Relaxed structures from a DFT study of an ordered monolayer of the alcohol C12H26O (R-OH → RO* + H*, R = dodecyl, H* on a surface anion) on bare RuO2(110)

They can include metastable forms, forms that only their symmetry keeps from distorting, and reference structures, such as a clean host or a free molecule. Many lattices were held, and may come from another functional. Learned potentials proposed many of the starting structures, and made any amorphous part.

A slab (24 C, 52 H, 26 O and 12 Ru atoms), relaxed in rev-vdW-DF2 with the first 12 atoms held:
114
Lattice="5.1393 -3.4846 0 3.544 5.2269 0 0 0 42" pbc="T T F"
O 2.57 -1.742 1
O 0 0 1
Ru 3.855 -2.614 2.229
O 4.937 -1.017 2.229
Ru 1.285 -0.871 2.229
O 2.367 0.725 2.229
Ru 4.342 0.871 2.229
O 6.316 1.017 2.229
Ru 1.772 2.613 2.229
O 3.747 2.759 2.229
O 2.57 -1.742 3.457
O 0 0 3.457
O 4.358 0.898 4.148
O 1.79 2.634 4.149
Ru 5.154 -3.459 5.395
Ru 2.585 -1.721 5.389
O 4.554 -1.578 5.354
Ru 5.638 0.017 5.377
O 1.987 0.162 5.365
O 6.726 1.621 5.41
Ru 3.072 1.761 5.384
O 4.157 3.366 5.418
O 6.909 -0.854 6.626
O 4.352 0.858 6.631
O 5.192 -3.362 7.336
O 2.642 -1.653 7.317
O 3.806 2.85 8.448
Ru 3.9 -2.52 8.603
Ru 1.336 -0.782 8.562
O 2.444 0.794 8.617
Ru 4.408 0.973 8.562
O 6.369 1.069 8.56
Ru 1.846 2.677 8.562
O 5.007 -0.901 8.724
O 0.011 0.014 9.653
O 2.583 -1.67 9.961
H 5.533 2.825 10.33
O 4.46 1.595 10.552
H 3.148 2.221 10.719
O 2.147 2.555 10.689
H 1.619 0.588 11.185
H 5.462 -1.682 11.298
H 6.01 0.587 11.483
C 1.384 1.613 11.509
C 5.026 1.015 11.73
H 4.364 0.197 12.084
H 6.033 2.741 12.589
C 5.168 2.091 12.817
H 4.277 2.745 12.778
C 1.697 1.791 12.988
H 6.935 -0.618 13.215
H 2.67 1.326 13.221
H 4.797 -1.81 13.715
H 0.485 0.108 13.654
C 5.771 -2.306 13.901
C 5.292 1.485 14.219
H 4.685 0.558 14.262
H 6.335 1.169 14.411
H 3.808 2.778 15.109
C 1.014 1.331 15.376
C 4.819 2.396 15.352
H 5.473 3.287 15.432
H 6.454 -1.103 15.558
H 1.914 0.718 15.584
H 4.145 -1.918 16.136
H 8.301 1.648 16.233
C 5.048 -2.518 16.365
H 4.184 0.72 16.544
C 4.769 1.652 16.685
H 5.789 1.327 16.967
H 3.139 2.788 17.538
C 5.457 -2.272 17.819
C 4.149 2.443 17.833
H 5.777 -1.217 17.929
H 4.743 3.359 18.024
H 1.207 0.596 18.059
H 3.46 -1.952 18.582
H 7.573 1.605 18.726
C 4.349 -2.567 18.828
H 3.467 0.699 18.91
C 4.049 1.62 19.116
H 5.061 1.279 19.411
H 2.393 2.701 19.994
C 4.756 -2.301 20.277
C 3.409 2.367 20.283
H 5.069 -1.244 20.382
H 0.509 0.573 20.524
H 3.986 3.29 20.491
H 6.298 3.236 21.032
H 6.873 1.567 21.166
H 2.744 0.606 21.349
C 7.188 2.623 21.28
C 3.327 1.526 21.555
H 4.344 1.185 21.831
H 6.821 -0.892 22.472
C 4.039 -2.352 22.734
C 2.706 2.266 22.738
H 4.336 -1.292 22.857
H 3.281 3.193 22.932
H 4.937 -2.953 22.979
H 5.57 3.136 23.47
H 6.18 1.481 23.599
C 6.468 2.542 23.726
H 2.058 0.517 23.829
C 2.656 1.43 24.017
H 3.677 1.08 24.26
H 6.195 -0.937 24.991
C 2.077 2.195 25.206
C 6.855 2.798 25.181
H 3.549 -1.365 25.346
H 2.692 3.08 25.441
H 7.745 2.212 25.464
H 6.041 2.526 25.871
H 2.031 1.569 26.111

A slab (24 C, 52 H, 26 O and 12 Ru atoms), relaxed in rev-vdW-DF2 with the first 12 atoms held:
114
Lattice="5.1393 -3.4846 0 3.544 5.2269 0 0 0 42" pbc="T T F"
O 2.57 -1.742 1
O 0 0 1
Ru 3.855 -2.614 2.229
O 4.937 -1.017 2.229
Ru 1.285 -0.871 2.229
O 2.367 0.725 2.229
Ru 4.342 0.871 2.229
O 6.316 1.017 2.229
Ru 1.772 2.613 2.229
O 3.747 2.759 2.229
O 2.57 -1.742 3.457
O 0 0 3.457
O 4.348 0.88 4.16
O 1.78 2.624 4.161
Ru 2.575 -1.737 5.386
O 4.545 -1.589 5.37
Ru 0.007 0.01 5.384
Ru 5.632 0.006 5.406
O 1.981 0.148 5.377
O 6.719 1.605 5.397
Ru 3.061 1.748 5.404
O 4.143 3.352 5.406
O 6.909 -0.868 6.671
O 4.349 0.877 6.653
O 5.187 -3.397 7.311
O 2.601 -1.711 7.314
Ru 3.892 -2.559 8.519
Ru 1.322 -0.818 8.501
O 3.778 2.834 8.509
O 2.416 0.75 8.631
Ru 4.375 0.937 8.642
O 6.365 1.054 8.595
O 4.968 -0.942 8.661
Ru 1.824 2.661 8.662
O 0.077 0.101 9.845
O 6.055 3.416 9.82
H 0.566 0.796 10.349
H 5.553 2.734 10.335
O 4.407 1.156 10.579
O 1.952 2.555 10.591
H 6.724 1.056 11.078
H 4.331 -0.802 11.219
H 2.774 0.039 11.162
C 3.837 0.17 11.429
C 7.011 0.111 11.561
H 3.865 2.992 12.141
H 6.197 -0.181 12.241
H 3.624 4.739 12.185
C 3.144 3.775 12.419
C 3.968 0.516 12.911
H 4.846 1.171 13.053
H 3.09 1.096 13.241
H 4.982 -1.325 13.442
H 3.238 -1.371 13.723
C 4.128 -0.717 13.804
C 2.82 3.704 13.915
H 2.229 2.787 14.109
H 7.296 1.064 14.193
H 4.763 2.941 14.456
H 1.019 -0.561 14.788
C 4.042 3.69 14.832
C 4.373 -0.324 15.261
H 5.102 0.51 15.282
H 5.839 -1.847 15.69
H 3.439 0.082 15.699
C 4.909 -1.449 16.142
H 4.192 -2.292 16.16
H 3.082 2.416 16.283
C 3.687 3.344 16.279
H 5.566 2.38 16.722
H 3.035 4.133 16.704
H 1.953 -1.152 17.222
C 4.904 3.141 17.179
H 5.887 -0.114 17.528
C 5.203 -0.985 17.567
H 4.268 -0.617 18.033
H 1.623 1.064 17.987
C 5.82 -2.067 18.45
H 5.146 -2.944 18.482
H 3.948 1.769 18.549
C 4.545 2.701 18.597
H 6.42 1.711 19.022
H 3.888 3.461 19.063
H 2.821 -1.823 19.532
C 5.766 2.474 19.488
H 6.783 -0.724 19.847
C 6.104 -1.598 19.875
H 5.162 -1.238 20.335
H 2.521 0.447 20.299
H 0.899 -0.079 20.773
C 1.574 0.799 20.757
H 4.829 1.094 20.865
C 5.41 2.035 20.906
H 7.301 1.085 21.363
H 4.737 2.789 21.361
H 3.665 -2.443 21.843
C 6.627 1.843 21.809
C 1.844 1.25 22.19
H 2.507 2.137 22.177
H 3.423 -0.162 22.605
H 6.034 -1.897 22.651
H 1.811 -0.728 23.053
C 2.468 0.161 23.062
H 5.713 0.465 23.199
C 6.265 1.422 23.233
H 5.565 2.164 23.661
H 3.063 4.04 23.74
C 7.482 1.286 24.145
H 4.465 -2.977 24.245
C 2.709 0.606 24.502
H 3.383 1.478 24.54
H 1.764 0.896 24.99
H 3.165 -0.195 25.105
H 7.202 0.951 25.156

A slab (24 C, 52 H, 26 O and 12 Ru atoms), relaxed in rev-vdW-DF2 with the first 12 atoms held:
114
Lattice="5.1393 -3.4846 0 3.544 5.2269 0 0 0 42" pbc="T T F"
O 2.57 -1.742 1
O 0 0 1
Ru 3.855 -2.614 2.229
O 4.937 -1.017 2.229
Ru 1.285 -0.871 2.229
O 2.367 0.725 2.229
Ru 4.342 0.871 2.229
O 6.316 1.017 2.229
Ru 1.772 2.613 2.229
O 3.747 2.759 2.229
O 2.57 -1.742 3.457
O 0 0 3.457
O 6.931 -0.841 4.141
O 4.365 0.899 4.137
Ru 2.587 -1.716 5.397
O 4.556 -1.576 5.364
Ru 0.02 0.028 5.409
Ru 5.633 0.027 5.372
O 1.991 0.165 5.359
O 6.73 1.626 5.423
Ru 3.084 1.757 5.368
O 4.158 3.369 5.42
O 4.344 0.875 6.64
O 1.781 2.611 6.585
O 2.631 -1.636 7.325
O 0.081 0.12 7.358
Ru 6.958 -0.776 8.478
O 6.379 1.1 8.467
O 3.778 2.844 8.532
Ru 3.903 -2.522 8.596
Ru 1.347 -0.787 8.603
Ru 4.409 0.97 8.597
O 4.997 -0.918 8.672
O 2.444 0.839 8.684
O 5.163 -3.436 9.699
O 2.574 -1.737 9.952
H 5.586 2.753 10.39
O 4.693 1.266 10.533
H 6.404 0.041 10.69
C 5.54 0.434 11.31
H 0.492 0.567 11.257
H 4.982 -0.467 11.627
H 2.524 -0.377 11.78
O 0.876 0.868 12.119
H 6.726 2.047 12.15
C 6.123 1.19 12.505
C 1.789 -0.142 12.572
H 2.653 3.335 12.761
H 4.784 4.147 12.805
H 5.281 1.607 13.09
C 6.983 0.28 13.384
H 3.122 1.234 13.519
H 6.375 -0.58 13.709
H 4.103 -1.095 13.817
C 2.497 0.372 13.806
H 8.228 1.814 14.272
C 3.348 -0.677 14.511
H 1.739 0.759 14.51
C 7.597 0.971 14.605
H 2.711 -1.529 14.816
H 4.064 3.027 14.843
H 6.792 1.416 15.222
H 4.702 0.736 15.425
C 3.275 3.489 15.469
C 4.037 -0.09 15.74
H 2.626 2.653 15.79
H 5.602 -1.568 15.913
H 1.049 -0.287 16.394
H 3.273 0.378 16.391
C 4.833 -1.099 16.556
C 3.927 4.115 16.703
H 4.166 -1.92 16.877
H 5.491 2.633 16.906
H 3.146 4.581 17.336
H 6.173 0.341 17.452
C 4.72 3.112 17.543
C 5.501 -0.475 17.778
H 4.051 2.292 17.865
H 1.919 1.528 17.995
H 2.532 -0.691 18.449
H 4.729 0.008 18.409
C 6.285 -1.473 18.623
C 5.395 3.726 18.77
H 5.611 -2.288 18.947
H 6.937 2.227 18.977
H 4.628 4.214 19.404
H 2.484 3.451 19.52
C 6.171 2.715 19.611
C 1.805 2.642 19.846
H 5.489 1.904 19.93
H 3.358 1.159 20.092
H 3.995 -1.107 20.531
H 6.169 -0.35 20.464
C 2.576 1.646 20.707
C 3.306 -1.912 20.844
H 1.897 0.832 21.023
H 8.366 1.792 21.012
H 2.545 -1.425 21.485
H 3.926 3.065 21.629
C 7.615 2.277 21.664
C 3.222 2.271 21.942
H 6.921 1.473 21.965
H 4.733 0.755 22.219
H 2.446 2.78 22.548
H 5.475 -1.589 22.636
C 3.957 1.262 22.821
C 4.764 -2.387 22.903
H 3.251 0.47 23.132
H 5.325 -3.171 23.439
H 4.036 -1.956 23.609
H 5.294 2.702 23.765
C 4.593 1.901 24.054
H 5.153 1.166 24.653
H 3.826 2.352 24.705

A slab (24 C, 52 H, 26 O and 12 Ru atoms), relaxed in rev-vdW-DF2 with the first 12 atoms held:
114
Lattice="0.9744 6.9692 0 -5.1393 3.4846 0 0 0 42" pbc="T T F"
O 0 0 1
O -2.569 1.742 1
Ru -1.285 0.871 2.229
O -0.202 2.467 2.229
Ru -3.854 2.613 2.229
O -2.772 4.21 2.229
Ru -0.797 4.356 2.229
Ru -3.367 6.098 2.229
O -1.393 6.244 2.229
O -3.962 7.986 2.229
O 0 0 3.457
O -2.569 1.742 3.457
O -0.808 4.343 4.151
O -3.377 6.082 4.153
O -0.607 1.872 5.403
Ru 0.477 3.477 5.388
O -3.177 3.613 5.403
Ru -2.087 5.213 5.392
O -1.007 6.815 5.37
Ru 0.964 6.956 5.39
O -3.574 8.557 5.37
Ru -1.604 8.698 5.384
O -0.789 4.355 6.64
O -3.379 6.098 6.642
O 0.931 6.909 7.329
O -1.628 8.659 7.313
O -2.785 4.16 8.521
O -0.23 2.456 8.596
Ru -0.824 4.33 8.605
Ru -3.397 6.036 8.573
O -1.437 6.209 8.614
Ru -0.34 7.811 8.573
Ru -2.905 9.532 8.57
O -3.984 7.913 8.683
O 0.963 6.951 9.628
O -2.565 1.762 9.977
H -2.08 2.498 10.426
O -1.067 4.34 10.624
O -3.262 5.763 10.738
H -2.411 5.181 10.806
H 0.399 5.777 10.977
H -0.084 2.31 11.348
H -4.469 4.19 11.421
C -0.039 4.9 11.476
C -4.309 5.256 11.633
H -4.36 7.66 11.616
H -1.244 6.249 12.63
C -0.682 5.309 12.787
H -1.436 4.54 13.023
C -3.977 5.465 13.108
H -3.404 6.4 13.23
H -3.317 4.65 13.452
H -0.724 1.155 13.826
H -0.67 2.91 13.815
H -4.162 9.726 13.877
C -0.063 2.015 14.028
C 0.211 5.458 14.02
H -4.373 8.009 14.208
H -1.168 6.76 15.062
H -1.534 5.049 15.194
C -0.693 5.771 15.215
C -4.768 5.499 15.499
H -4.003 6.287 15.648
H -4.248 4.545 15.718
H -1.255 3.191 16.312
H -1.536 1.455 16.367
C -0.757 2.224 16.511
C -0.078 5.718 16.61
H 0.702 6.491 16.728
H 0.432 4.749 16.759
H -1.941 5.118 17.516
H -1.69 6.858 17.494
C -1.167 5.896 17.67
C -0.269 2.192 17.963
H -4.636 6.457 18.11
H -4.892 4.715 18.155
H -2.161 1.606 18.835
H -1.896 3.344 18.806
C -1.387 2.38 18.99
C -0.689 5.843 19.118
H -0.174 4.883 19.304
H 0.07 6.626 19.293
H -2.599 5.225 19.926
H -2.359 6.969 19.914
C -1.839 6.009 20.112
C -0.909 2.331 20.444
H -0.387 1.371 20.629
H -0.146 3.115 20.611
H -2.562 3.457 21.27
H -1.832 8.685 21.282
C -2.044 2.498 21.456
C -1.403 5.959 21.574
H -0.888 5.001 21.77
H -0.646 6.743 21.759
H -3.319 5.34 22.371
H -3.079 7.085 22.36
C -2.561 6.125 22.558
C -1.589 2.444 22.915
H -1.069 1.484 23.105
H -0.829 3.228 23.096
H -3.25 3.566 23.719
H -2.522 8.796 23.72
C -2.739 2.607 23.911
C -2.122 6.074 24.022
H -1.606 5.117 24.211
H -1.364 6.857 24.199
H -4.031 5.445 24.875
H -3.795 7.205 24.853
C -3.279 6.241 25.005
C -2.292 2.545 25.371
H -1.808 1.581 25.6
H -1.561 3.338 25.6
H -2.933 6.208 26.05
H -3.142 2.663 26.06

A slab (24 C, 52 H, 38 O and 18 Ru atoms), relaxed in rev-vdW-DF2 with the first 18 atoms held:
132
Lattice="7.7089 -5.2269 0 3.544 5.2269 0 0 0 42" pbc="T T F"
O 5.139 -3.485 1
O 2.57 -1.742 1
O 0 0 1
Ru 6.424 -4.356 2.229
O 7.507 -2.76 2.229
Ru 3.855 -2.614 2.229
O 4.937 -1.017 2.229
Ru 1.285 -0.871 2.229
Ru 6.911 -0.871 2.229
O 8.886 -0.725 2.229
O 2.367 0.725 2.229
Ru 4.342 0.871 2.229
O 6.316 1.017 2.229
Ru 1.772 2.613 2.229
O 3.747 2.759 2.229
O 5.139 -3.485 3.457
O 2.57 -1.742 3.457
O 0 0 3.457
O 6.912 -0.879 4.143
O 4.335 0.868 4.143
O 1.77 2.607 4.141
O 7.112 -3.35 5.396
Ru 8.213 -1.756 5.372
O 4.533 -1.608 5.405
O 9.284 -0.146 5.386
Ru 5.609 0.002 5.368
O 1.972 0.139 5.394
O 6.706 1.596 5.381
Ru 3.052 1.74 5.384
Ru 8.681 1.736 5.402
O 4.135 3.337 5.379
Ru 6.105 3.479 5.4
Ru 3.545 5.222 5.399
O 6.914 -0.881 6.575
O 4.332 0.867 6.632
O 1.78 2.617 6.648
O 8.672 1.699 7.347
O 6.083 3.449 7.331
O 3.531 5.199 7.33
O 7.486 -2.767 8.541
Ru 6.896 -0.9 8.459
O 6.299 0.968 8.529
O 4.935 -1.033 8.569
O 2.361 0.662 8.558
Ru 4.314 0.846 8.601
Ru 9.946 0.841 8.598
Ru 1.763 2.556 8.64
Ru 7.393 2.572 8.574
O 3.711 2.75 8.626
Ru 4.803 4.325 8.563
O 8.859 -0.787 8.658
O 8.667 1.72 9.696
O 7.741 -5.17 9.929
O 6.06 3.387 9.914
H 0.549 0.773 10.4
H 5.56 2.664 10.373
O 4.423 0.944 10.525
O 1.608 2.257 10.567
H 6.909 -0.131 10.814
H 4.52 -1.104 10.902
H 9.262 -0.973 11.164
C 4.794 -0.143 11.363
H 3.856 3.225 11.411
C 9.44 -1.979 11.586
C 6.273 -0.115 11.735
H 6.431 2.034 12.018
H 8.755 1.184 12.229
C 3.12 3.2 12.227
H 8.656 -2.181 12.346
H 6.505 -1.045 12.285
H 4.192 -0.038 12.288
H 10.901 0.091 12.649
C 6.628 1.105 12.581
H 3.252 2.233 12.746
H 1.983 -0.827 12.81
C 8.062 1.138 13.091
C 3.397 4.367 13.176
H 5.931 1.127 13.443
H 4.536 -1.963 13.465
H 8.288 0.199 13.632
H 6.905 -2.837 13.725
C 1.299 -0.848 13.683
C 4.764 -2.897 14.012
H 10.413 -0.889 14.04
H 1.424 1.28 14.046
H 5.057 3.433 14.218
H 3.754 0.337 14.329
C 6.182 -2.838 14.565
C 1.603 0.339 14.6
H 6.247 -0.697 14.88
H 7.588 2.298 14.854
H 6.393 -3.763 15.135
H 8.582 -1.593 15.213
C 3.025 0.349 15.164
H 0.883 0.346 15.441
C 6.434 -1.625 15.455
H 3.123 2.487 15.484
H 3.206 -0.584 15.732
H 5.457 1.602 15.789
C 7.844 -1.588 16.04
C 3.309 1.558 16.057
H 5.693 -1.616 16.279
H 7.908 0.547 16.362
H 8.028 -2.518 16.61
C 4.728 1.59 16.624
H 10.246 -0.369 16.71
C 8.094 -0.38 16.938
H 2.583 1.574 16.893
H 4.793 3.723 16.973
H 4.926 0.654 17.18
H 3.593 -2.424 17.292
C 9.501 -0.334 17.53
C 4.986 2.79 17.536
H 6.019 -3.419 17.772
H 7.353 -0.376 17.761
H 9.678 -1.245 18.134
C 6.399 2.832 18.118
H 0.666 0.93 18.182
H 2.946 -0.253 18.38
C 9.748 0.907 18.386
H 4.25 2.781 18.364
H 6.579 1.916 18.713
H 5.294 -1.165 18.773
C 7.611 -4.26 18.976
C 3.12 -1.162 18.984
H 9.001 0.941 19.2
H 7.772 -3.336 19.554
C 4.532 -1.126 19.569
H 0.088 0.112 19.647
H 2.379 -1.126 19.803
H 4.71 -1.987 20.234
H 4.705 -0.208 20.154

A slab (24 C, 52 H, 38 O and 18 Ru atoms), relaxed in rev-vdW-DF2 with the first 18 atoms held:
132
Lattice="-1.5952 8.7116 0 -6.1137 -3.4846 0 0 0 42" pbc="T T F"
O 0 0 1
O -2.569 1.742 1
O -5.139 3.484 1
O -6.316 -1.017 2.229
Ru -4.341 -0.871 2.229
O -2.367 -0.726 2.229
Ru -1.285 0.871 2.229
O -4.937 1.017 2.229
Ru -3.854 2.613 2.229
O -2.772 4.21 2.229
Ru -6.424 4.356 2.229
Ru -0.797 4.356 2.229
O -5.341 5.952 2.229
Ru -3.367 6.098 2.229
O -1.393 6.244 2.229
O 0 0 3.457
O -2.569 1.742 3.457
O -5.139 3.484 3.457
O -4.325 -0.841 4.142
O -6.887 0.895 4.137
O -3.348 6.128 4.138
Ru -6.098 -3.458 5.403
Ru -3.057 -1.714 5.365
O -1.958 -0.115 5.428
Ru -5.613 0.02 5.382
O -4.529 1.622 5.417
Ru -2.558 1.768 5.407
O -0.587 1.908 5.362
O -7.09 3.368 5.422
Ru -5.121 3.51 5.402
O -3.15 3.65 5.351
Ru -2.05 5.236 5.36
O -5.723 5.39 5.355
O -4.344 -0.866 6.638
O -6.905 0.869 6.634
O -3.356 6.097 6.563
O -6.017 -3.332 7.343
O -2.498 1.87 7.343
O -5.065 3.6 7.331
O -2.28 -0.63 8.445
Ru -3.294 6.212 8.436
O -4.876 1.127 8.499
O -1.348 6.371 8.466
Ru -4.258 -0.751 8.594
Ru -6.851 1.012 8.6
Ru -1.197 0.99 8.588
Ru -3.8 2.727 8.584
Ru -6.359 4.475 8.596
O -6.23 -0.873 8.729
O -2.722 4.328 8.658
O -5.244 6.066 8.666
O -6.08 -3.422 9.693
O -2.562 1.746 9.901
O -5.158 3.505 9.94
H -3.067 0.983 10.337
H -5.695 2.769 10.376
O -3.918 -0.451 10.526
O -6.784 1.432 10.516
H -4.282 6.559 10.769
H -6.353 -0.512 11.098
C -3.28 -1.409 11.366
H -5.152 -2.412 11.46
C -6.673 0.446 11.538
H -2.688 3.626 11.531
H -2.555 -0.878 12.015
C -4.358 -2.131 12.173
H -5.878 0.771 12.241
C -1.882 3.734 12.276
H -5.128 4.575 12.262
H -1.485 1.629 12.496
H -4.801 -1.394 12.868
H -7.581 4.589 12.855
H -2.116 4.624 12.89
C -5.557 5.326 12.952
H -3.903 1.959 13.051
C -1.807 2.473 13.137
C -6.813 4.768 13.635
H -4.779 5.551 13.707
C -3.118 2.099 13.821
H -6.283 2.67 13.79
H -1.015 2.588 13.905
H -2.629 0 14.013
H -5.64 -3.159 14.296
C -6.633 3.489 14.448
H -2.614 6.437 14.383
H -3.464 2.933 14.461
H -5.084 0.293 14.598
C -2.987 0.826 14.657
C -1.818 6.559 15.145
H -5.838 3.631 15.207
H -1.394 4.442 15.317
H -3.821 -1.711 15.441
C -4.278 0.402 15.352
H -2.194 0.969 15.418
H -2.158 7.387 15.799
H -3.817 4.787 15.942
H -4.614 1.207 16.033
C -1.708 5.278 15.971
H -6.233 -1.425 16.123
C -4.135 -0.904 16.131
H -7.011 1.909 16.718
C -3.006 4.903 16.688
C -5.41 -1.323 16.859
H -3.31 -0.803 16.865
H -2.581 2.789 16.854
H -6.546 5.276 16.948
H -3.319 5.738 17.343
H -5.722 -0.515 17.548
H -5.003 3.154 17.52
C -2.888 3.622 17.515
C -5.265 -2.628 17.638
H -1.254 0.348 17.629
C -4.173 3.237 18.249
H -3.765 1.117 18.326
H -2.069 3.737 18.253
H -4.444 -2.526 18.375
C -0.429 0.438 18.363
H -1.579 7.037 18.428
H -4.461 4.052 18.942
C -4.05 1.925 19.026
H -0.735 1.242 19.061
H -6.18 1.443 19.066
H -4.009 7.32 19.134
C -1.888 7.834 19.13
H -3.215 2.005 19.746
C -5.33 1.535 19.765
C -3.173 7.423 19.847
H -7.178 4.44 19.863
H -5.219 0.57 20.286
H -3.058 6.459 20.369
H -5.604 2.294 20.515
H -1.875 -0.534 20.594

A slab (24 C, 52 H, 38 O and 18 Ru atoms), relaxed in rev-vdW-DF2 with the first 18 atoms held:
132
Lattice="7.7089 -5.2269 0 3.544 5.2269 0 0 0 42" pbc="T T F"
O 5.139 -3.485 1
O 2.57 -1.742 1
O 0 0 1
Ru 6.424 -4.356 2.229
O 7.507 -2.76 2.229
Ru 3.855 -2.614 2.229
O 4.937 -1.017 2.229
Ru 1.285 -0.871 2.229
Ru 6.911 -0.871 2.229
O 8.886 -0.725 2.229
O 2.367 0.725 2.229
Ru 4.342 0.871 2.229
O 6.316 1.017 2.229
Ru 1.772 2.613 2.229
O 3.747 2.759 2.229
O 5.139 -3.485 3.457
O 2.57 -1.742 3.457
O 0 0 3.457
O 6.896 -0.9 4.137
O 4.322 0.844 4.137
O 1.753 2.586 4.139
O 7.097 -3.365 5.415
Ru 8.181 -1.768 5.379
O 4.528 -1.626 5.422
O 9.263 -0.169 5.362
Ru 5.629 -0.028 5.359
Ru 11.234 -0.023 5.406
O 1.953 0.118 5.426
O 6.702 1.578 5.359
Ru 3.029 1.733 5.365
Ru 8.671 1.716 5.405
O 4.125 3.324 5.363
Ru 6.097 3.458 5.409
O 9.475 -2.615 6.643
O 6.913 -0.877 6.632
O 4.344 0.869 6.562
O 8.61 1.636 7.336
O 3.472 5.118 7.338
O 6.031 3.358 7.353
Ru 4.288 0.781 8.438
O 7.433 -2.879 8.488
O 4.873 -1.085 8.478
O 2.335 0.636 8.482
Ru 6.852 -0.991 8.583
Ru 9.894 0.764 8.575
Ru 1.698 2.504 8.602
Ru 7.33 2.526 8.603
Ru 4.775 4.258 8.597
O 8.827 -0.826 8.673
O 6.245 0.902 8.673
O 3.675 2.643 8.666
O 6.097 3.456 9.71
O 7.706 -5.223 9.912
O 5.138 -3.484 9.921
H 8.169 -4.432 10.334
H 5.693 -2.763 10.352
O 9.179 -3.05 10.535
O 6.68 -1.319 10.496
H 2.889 0.702 10.984
H 4.31 2.671 11.034
H 6.083 0.595 11.085
C 6.063 -0.455 11.441
C 2.442 1.631 11.42
H 4.998 -0.756 11.573
C 3.542 2.614 11.82
H 8.776 -0.376 11.851
H 3.1 3.621 11.892
H 1.882 1.31 12.322
H 8.131 1.118 12.544
H 6.228 2.718 12.545
C 8.221 0.028 12.717
C 6.823 -0.591 12.757
H 6.899 -1.67 12.991
C 4.209 2.23 13.143
H 4.403 1.14 13.167
H 7.433 -5.009 13.25
H 1.8 -1.158 13.255
C 5.525 2.981 13.36
H 6.226 -0.132 13.565
H 6.612 -3.634 14
C 8.993 -0.229 14.01
H 3.516 2.431 13.982
H 4.655 -2.163 14.073
H 9.165 -1.319 14.118
C 10.331 0.504 14.104
H 1.808 0.685 14.743
C 6.17 2.7 14.716
H 3.861 -0.751 14.782
H 6.296 1.607 14.846
C 3.983 -1.847 14.893
H 8.367 0.064 14.876
C 7.512 -4.995 15.423
H 8.669 -3.167 15.462
H 5.486 3.022 15.523
H 3.522 4.369 15.522
H 6.68 -1.779 15.609
C 1.132 0.971 15.572
C 4.644 -2.151 16.239
H 3.836 1.124 16.224
H 5.872 -0.373 16.31
H 10.39 0.508 16.263
H 8.314 1.98 16.342
C 5.998 -1.468 16.422
C 1.829 0.702 16.907
H 3.004 2.517 16.923
H 1.993 -0.387 17.019
H 3.966 -1.846 17.059
H 8.675 -1.33 17.127
C 3.165 1.429 17.051
H 1.157 0.994 17.737
H 5.87 1.535 17.656
C 6.656 -1.765 17.77
H 6.804 -2.858 17.87
H 7.844 0.042 17.87
C 7.996 -1.053 17.956
H 5.076 2.97 18.308
C 3.87 1.181 18.386
H 4.013 0.092 18.53
C 5.223 1.887 18.48
H 5.967 -1.476 18.589
H 2.995 4.35 18.635
H 3.219 1.515 19.216
C 8.679 -1.361 19.289
H 8.843 -2.452 19.368
H 9.859 0.468 19.435
C 10.009 -0.625 19.453
C 5.934 1.677 19.815
H 6.917 2.176 19.832
H 6.1 0.605 20.014
H 8 -1.094 20.119
H 10.504 -0.879 20.404
H 5.339 2.081 20.65

A slab (12 C, 26 H, 25 O and 12 Ru atoms), relaxed in rev-vdW-DF2 with the first 12 atoms held:
75
Lattice="0.9744 6.9692 0 -5.1393 3.4846 0 0 0 42" pbc="T T F"
O 0 0 1
O -2.569 1.742 1
Ru -1.285 0.871 2.229
O -0.202 2.467 2.229
Ru -3.854 2.613 2.229
O -2.772 4.21 2.229
Ru -0.797 4.356 2.229
Ru -3.367 6.098 2.229
O -1.393 6.244 2.229
O -3.962 7.986 2.229
O 0 0 3.457
O -2.569 1.742 3.457
O -0.807 4.344 4.139
O -3.374 6.083 4.135
O -0.605 1.87 5.405
O -3.178 3.616 5.407
Ru -2.099 5.226 5.366
O -1.004 6.819 5.377
Ru -4.646 6.949 5.365
Ru 0.965 6.954 5.402
O -3.573 8.558 5.377
Ru -1.603 8.701 5.408
O -0.794 4.347 6.576
O -3.367 6.102 6.637
O 0.936 6.92 7.336
O -1.63 8.658 7.358
O -2.801 4.183 8.512
Ru -0.836 4.316 8.461
O -0.223 2.449 8.566
Ru -3.388 6.065 8.615
O -1.408 6.187 8.636
Ru -0.33 7.81 8.617
O -4.019 7.945 8.631
Ru -2.91 9.545 8.608
O -1.632 8.669 9.694
O -5.12 3.515 10.005
H -4.624 4.259 10.437
H -0.988 4.264 10.535
O -3.48 5.932 10.563
H -1.569 6.55 11.137
H -2.539 3.65 11.168
C -1.739 4.378 11.378
C -2.329 5.789 11.398
H -0.532 2.031 11.774
H -2.673 6.003 12.429
C -0.983 3.944 12.638
H 0.037 4.368 12.639
C -0.93 2.417 12.729
H -1.964 2.027 12.807
H -4.813 3.465 12.897
H -1.498 4.359 13.527
H -4.2 5.764 13.808
C -0.023 0.34 13.886
C -0.086 1.87 13.876
H -0.072 6.904 14.006
H -2.919 8.305 14.058
H -0.486 2.227 14.846
H -3.226 3.635 14.834
C -4.257 3.26 14.981
C -3.262 8.701 15.036
H -2.036 6.221 15.218
H -4.293 8.324 15.171
H -4.581 3.656 15.964
H -1.339 8.53 16.014
C -2.369 8.147 16.148
C -2.335 6.619 16.209
H -1.07 4.119 16.354
H -3.355 6.233 16.395
H -0.362 6.457 17.073
H -2.715 8.542 17.124
C -1.354 4.547 17.331
C -1.38 6.075 17.273
H -2.345 4.141 17.591
H -0.632 4.179 18.078
H -1.669 6.479 18.261
